Calculations on Ga on Si's site next to Ge on Si's site in alpha-quartz SiO2 in P3221 (charge -1) with r²SCAN yield a Q_O (Bader, single atom at r = 0.8 Å from the defect centre) of -1.27 e, a Q_O (Bader, single atom at r = 2.3 Å from the defect centre) of -1.47 e, a Q_O (Bader, single atom at r = 2.4 Å from the defect centre) of -1.50 e, a Q_O (Bader, single atom at r = 2.7 Å from the defect centre) of -1.50 e, a Q_O (Bader, single atom at r = 2.8 Å from the defect centre) of -1.47 e and an O Bader charge (mean of 2 atoms, 3.0 Å from defect centre) of -1.49 e.

Calculations on a surface O atom (bonded to 3 Hf, and to Hf of the adsorbate; 1.1 Å below the adsorbate-free surface's top heavy atom) beside the adsorbed product of the step O-H* + HfCp(NMe2)3 → O-Hf(C5H5)(NMe2)2* + HNMe2 on hydroxylated ($\bar{1}$11) surface of monoclinic HfO$_{2}$ with 2.3 terminal and 2.3 bridging OH groups per nm² (0.76 nm⁻² coverage) with r2SCAN on r2SCAN+rVV10 geometries (remark: the product may have lower forms) yield an initial-state Bader charge of O (no core hole) of -1.36 e and a q$_{Bader}$(O) with the core hole (hole charge included) of -0.83 e.